r2SCAN+U run on titanium oxide (Ti₂O₃) in #71, (1 0 3) surface, TiO-terminated, with O beneath finished: outer atoms move out from slab middle (Ti) = -0.14 Å, outer atoms move out from slab middle (O) = 0.10 Å
r2SCAN meta-GGA run on La₁₄MgIn intermetallic in #123, (0 0 1) surface, terminated by 4 La, with 4 La and 4 La beneath finished: work function = 2.83 eV